CsCl-type scandium phosphide | r2SCAN | density 3.577 g/cm³ | mean distance to the nearest neighbour 2.839 Å | lattice constant a 3.279 Å | mean distance from the P site to its 8 nearest neighbours 2.839 Å; vs experiment: ScP (Fm-3m): density 3.28 g/cm³ (X-ray)
trigonal C₂CrN₂Nb₃ (space group P3m1) | r2SCAN | density 7.604 g/cm³ | mean distance to the nearest neighbour 2.164 Å | lattice constant a 2.930 Å | lattice constant c 11.24 Å | mean distance from the Cr site to its 6 nearest neighbours 2.095 Å
monoclinic MoTaW₄ (space group C2/m) | r2SCAN | density 17.28 g/cm³ | mean distance to the nearest neighbour 2.745 Å | lattice constant a 10.09 Å | lattice constant b 3.189 Å | lattice constant c 6.374 Å | β of the conventional cell 108.4 °
tetragonal AlBaFTe₂ (space group P4/mmm) | r2SCAN | density 5.583 g/cm³ | mean distance to the nearest neighbour 2.641 Å | lattice constant a 5.687 Å | lattice constant c 4.033 Å | mean distance from the Al site to its 2 nearest neighbours 2.016 Å
orthorhombic HfPd₅ (space group Cmmm) | r2SCAN | density 12.64 g/cm³ | mean distance to the nearest neighbour 2.774 Å | lattice constant a 3.991 Å | lattice constant b 11.72 Å | lattice constant c 3.992 Å | mean distance from the Pd site to its 12 nearest neighbours 2.804 Å
orthorhombic AgHfScSe₄ (space group Imma) | r2SCAN | density 6.129 g/cm³ | mean distance to the nearest neighbour 2.625 Å | lattice constant a 7.864 Å | lattice constant b 7.951 Å | lattice constant c 11.22 Å | mean distance from the Ag site to its 4 nearest neighbours 2.604 Å
pyrochlore Mo₂O₇Y₂, (001) biaxial strain, ε = +1% | r2SCAN | density 5.830 g/cm³ | mean distance to the nearest neighbour 2.086 Å | shortest distance from O to its first shell of neighbours 2.030 Å | longest distance from O to its first shell of neighbours 2.234 Å | strain normal to the (001) plane -0.808 %
CaHfO3 (space group P63/mmc) | r2SCAN | density 6.330 g/cm³ | mean distance to the nearest neighbour 2.123 Å | lattice constant a 5.775 Å | lattice constant c 14.53 Å | mean distance from the Ca site to its first shell of neighbours 2.808 Å
trigonal OsV₂ (space group P3̄m1) | PBEsol | density 12.28 g/cm³ | mean distance to the nearest neighbour 2.544 Å | lattice constant a 4.142 Å | lattice constant c 2.659 Å | mean distance from the Os site to its 14 nearest neighbours 2.747 Å
triclinic C₁₄H₁₀N₄Te₄ (space group P1̄), pressure: 1 GPa | rVV10 | density 3.158 g/cm³ | mean distance to the nearest neighbour 1.259 Å | mean distance from the Te site to its first shell of neighbours 2.144 Å
tetragonal carbon diselenide (space group P4₂/mnm), starting from the P41212 structure | r²SCAN+rVV10 | density 3.146 g/cm³ | mean distance to the nearest neighbour 1.692 Å | lattice constant a 6.495 Å | lattice constant c 4.252 Å | shortest distance from C to another atom 1.692 Å
CsSrSb (space group P63/mmc) | PBEsol | density 5.035 g/cm³ | mean distance to the nearest neighbour 3.517 Å | lattice constant a 5.984 Å | lattice constant c 7.279 Å | mean distance from the Cs site to its 14 nearest neighbours 3.867 Å